We ran DFT-r2SCAN on Sc6Sn2C in Fm-3m (remark: without LO-TO splitting) and found that its highest phonon wavenumber at q = 0 (without LO–TO splitting) is 507 1/cm.